Calculated properties

Within r2SCAN+rVV10, the band of the bend of OH bonded to Hf and Ta (mixed with the Ta-O stretch of OH bonded to Ta; bend of OH bonded to Ta; the higher in wavenumber of 2 such; 2 modes per cell) at the reacting site after the step Ta-O-H* + HfCl4 → Ta-O-HfCl3* + HCl (earlier: TaCl5 binds at O-H and loses Cl as HCl, then H2O replaces the grafted group's Cl with OH, releasing HCl (four times)) on α-cristobalite SiO2(101) surface with 4.9 single silanol groups per nm² (1.6 nm² cell) (remark: the product may have lower forms) is found to have a proportion of the band due to the named motion of 40 %.